Simulation summary

formula, system, functional, remark, initial-state Zn 1s binding-energy shift (relative to its element's mean in the defect-free film) [eV], initial-state Zn 1s binding-energy shift (relative to the same atom without the defect) [eV]
underdense amorphous InGaZnO4 of density 5.24 g/cm³, "Zn atom (bonded to 4 O; 3.65 Å from the defect) at an O vacancy holding two H (charge 0; as two H on metals; the missing O was bonded to 2 Ga and 1 Zn; nearest metals Zn at 1.7 Å, Ga at 2.0 Å, Ga at 2.7 Å, Zn at 2.8 Å and Zn at 3.5 Å)", r²SCAN, not checked against measurements; a learned potential made the glass; includes a lasting rearrangement of the glass; with the core hole its sign may differ, -0.80, 0.07